{"compound": "beta-gallium(III) oxide", "space_group": "C2/m", "system": "Be substitutional on Ga, tetrahedral Ga site, charge +1, no free-carrier scattering, 1e20 defects/cm³", "method": "PBEsol (partly with r2SCAN force constants) + T-matrix and Boltzmann transport", "remark": "the same calculation in r2SCAN missed its lab check on dopants that give free carriers; the defect's scattering is probably a little low", "mean phonon-defect scattering rate (1.5 THz) [ns⁻¹]": 9.4, "mean phonon-defect scattering rate (2 THz) [ns⁻¹]": 50, "mean phonon-defect scattering rate (3 THz) [ns⁻¹]": 74, "mean phonon-defect scattering rate (4 THz) [ns⁻¹]": 84, "mean phonon-defect scattering rate (6 THz) [ns⁻¹]": 120}
{"compound": "zinc-blende Ge0.5Si0.5", "system": "Co substitutional on Si, ordered model, neutral, 1 unpaired electron, 1e20 defects/cm³", "method": "PBEsol (partly with r2SCAN force constants) + T-matrix and Boltzmann transport", "remark": "the same calculation in r2SCAN missed its lab check; leaves out scattering by the defect's spin or reorientation; rough, as its electronic state depends on the k-points; the real, disordered material conducts heat much less well", "mean phonon-defect scattering rate (0.5 THz) [ns⁻¹]": 0.22, "mean phonon-defect scattering rate (1 THz) [ns⁻¹]": 6.0, "mean phonon-defect scattering rate (1.5 THz) [ns⁻¹]": 150, "mean phonon-defect scattering rate (2 THz) [ns⁻¹]": 120, "mean phonon-defect scattering rate (3 THz) [ns⁻¹]": 87, "mean phonon-defect scattering rate (4 THz) [ns⁻¹]": 87}